HSE06 ΔSCF on r2SCAN+rVV10 geometries run on surface-fluorinated (-111)-oriented monoclinic HfO2 (fluorine areal density 18.3 nm⁻²), surface F atom (bonded to Hf, and to Mg of the adsorbate; 0.1 Å above the adsorbate-free surface's top heavy atom) beside intact adsorbed MgCp2, θ = 0.76 nm⁻² (remark: its lab check passed, but had no case like this; the surface is metastable, as it has a lower form; partly dissociated, with a bond stretched by over 18%; a bond of the surface opens) finished: core-level F 1s binding energy (from the vacuum level of the adsorbate-free surface, calibrated to one measured line) = 692.65 eV